First-principles data

r2SCAN gives fcc Ir(110) with a thin melt-quenched SiO2 overlayer (areal atomic density of layer 38 nm⁻², 2 samples averaged, 125 Å² periodic surface cell) (remark: a learned potential made the layer) an average Ir-O bonding distance, added atoms to substrate atoms of 2.10 Å and an average Ir-Si bonding distance, added atoms to substrate atoms of 2.64 Å.
r2SCAN gives fcc Ir(110) with an O coverage of 15.1 atoms/nm², randomly deposited and annealed (sample-averaged (N = 2), 125 Å² surface area per cell) an average Ir-O bonding distance, added atoms to substrate atoms of 1.99 Å.